Simulation summary

The Mg–Ti complex (MgHf–TiHf) in ferroelectric orthorhombic HfO$_2$ (charge -1, spin 1/2, about C1 symmetry, nucleus: Hf with 7 O at 2.03 to 2.27 Å, 2.24 Å from the atom with the most spin) was studied in HSE06 (remark: this charge is never the stable one; the electron may be partly the host's own; the isotropic part lacks core polarization), where its A$_{iso}$(¹⁷⁷Hf) equals -16.1 MHz and its ¹⁷⁷Hf dipolar HFC A$_{dip}$ (A∥ = A$_{iso}$ + 2A_dip) equals -0.73 MHz.